Simulation summary

Q: What does r2SCAN meta-GGA give for MgCrRh2 [Fm-3m]?
A: The cell volume per atom is 14.1 Å3/atom.